DFT results

Formula; Space group; Method; Remark; ΔE_f [eV atom⁻¹]
monoclinic Cu2ZnY2Se5; Cm; PBEsol; -; -0.92
KSeO4; P-1; HSE06; -; -0.94
Hg3Cd5S8; R3m; PET-MAD-S 1.6 (machine-learned potential); -; -0.60
TaRuPt4; F-43m; MACE-MPA-0 (machine-learned potential); -; -0.01
hexagonal Ti6InSn; P-6m2; LDA; -; -0.28
Ag3Al5; P-6m2; HSE06; -; 0.00
monoclinic ZnThBr6; C2/m; optB86b-vdW; doubtful: it includes the strain energy of another functional's geometry; -1.62
monoclinic TaSn3S5Te3; Pm; rVV10; -; -0.44
rhombohedral In5NP4; R3m; r2SCAN; -; -0.20
trigonal Ba3SrTa2O9; P-3m1; LDA; -; -3.35
orthorhombic ordered In0.8Ga0.2P0.8As0.2; Imm2; r2SCAN+SOC; doubtful: it includes the strain energy of another functional's geometry; -0.39
monoclinic GaAl5P5As; Cm; OFR2; -; -0.61